Sr2CuF6 (Cmce), +0.5% uniaxial strain along [100] by PET-OMat-S (machine-learned potential) -> E(ε) − E(0) 0.111 meV atom⁻¹, uniaxial stress (+ tensile, − compressive) 0.458 GPa
Co₄P₄Se₃S (R3, #146), +3% biaxial strain parallel to (11-20), zero out-of-plane strain by r2SCAN -> E(ε) − E(0) 26.91 meV atom⁻¹, avg. in-plane stress (+ = tension) 9.559 GPa
TiCoRhSi (Cmmm), +2% biaxial strain in the (001) plane, other dimensions held by PET-OMat-S (machine-learned potential) -> E(ε) − E(0) 14.73 meV atom⁻¹, avg. in-plane stress (+ = tension) 8.763 GPa
Ag₂ZnSnS₃Te (Cm, #8), +1.5% [100]/[010] shear strain by SG4 -> E(ε) − E(0) 0.136 meV atom⁻¹, tangential stress 0.115 GPa